crystal  symmetry  system  functional  remark  result
LaCuTi2O6  P4/mmm  -  PBE  doubtful  hole effective mass (harmonic mean over directions) 3.876 m0
Ti4VC2N3  R3m  -  GFN1-xTB (tight binding)  -  atomic volume 9 Å3/atom
Ga4PAs3  Amm2  +3% biaxial strain in the (001) plane, other dimensions held  PET-OMat-S (machine-learned potential)  -  lowest zone-center optical phonon frequency (negative if imaginary) 62.56 cm⁻¹
CuZrTa  I4mm  -  MACE-MPA-0 (machine-learned potential)  -  bulk elastic modulus 121 GPa
MnIn₃F₆  P4/mnc  -  r2SCAN  -  maximum local spin moment 4.520 μB
monoclinic Ga₂Se₃  -  -0.5% biaxial strain in the (100) plane  PET-MAD-S 1.6 (machine-learned potential)  -  E_strained − E_unstrained 0.333 meV atom⁻¹; half-trace of the in-plane stress tensor (compression negative) -0.431 GPa
Li7Cu2N3  R-3m  -  LDA  -  atomic volume 10 Å3/atom
TaSbO5  Pm  -1.6% biaxial strain in the (100) plane  HSE06@PBE  -  calculated Eg^dir 4.396 eV
Ba₃GeO₅  I4/mcm  +1.5% biaxial strain in the (001) plane, other dimensions held  PBE  -  calculated Eg^dir 2.780 eV
CrMoTe₄  P6̄m2  +0.75% shear strain between [11-20] and [1-100]  vdW-DF-cx  -  total magnetic moment per atom 0.3 μ_B/atom
CdZn3STe3  Pm  -  PET-OMat-S (machine-learned potential)  -  isotropic shear modulus μ (Hill approximation) 20.79 GPa; E_VRH 53.91 GPa
CaN₂  I4/mmm  -  r2SCAN  -  near-Fermi-level density of states (DOS, window half-width ≈ 0.2 eV) 0.436 states/eV per atom; mean Fermi velocity ⟨vF⟩ 5.553 10⁵ m/s
ZnKP  P6₃/mmc  +2% biaxial strain in the (0001) plane  revPBE  -  lowest zone-center optical phonon frequency (negative if imaginary) 51.88 cm⁻¹
SnBa₃S₅  I4/mcm  +3% biaxial strain in the (001) plane  PBE+D3(BJ)  -  calculated bandgap energy 1.5 eV
SnSi₃  P4̄m2  +2% biaxial strain in the (110) plane  PBE  -  E_strained − E_unstrained 7.099 meV atom⁻¹; half-trace of the in-plane stress tensor (compression negative) 2.381 GPa
TiHfSiGe  Pmm2  -  PBE  -  E_form -0.4 eV/atom